{"formula": "La₂BeGa₂O₇", "sg": "P4̄2₁m", "xc": "r2SCAN", "electron occupation of the 4p subshell per gallium atom": 0.7, "occupied Ga 4p band center relative to the valence band maximum [eV]": -2.84, "electron occupation of the 2p subshell per oxygen atom": 4.9, "occupied O 2p band center relative to the valence band maximum [eV]": -1.74}
{"formula": "La8IrSn2", "sg": "C2/m", "xc": "r2SCAN", "magnetisation μ0M [T]": 0.023, "spin polarization ratio at the Fermi level [%]": 6}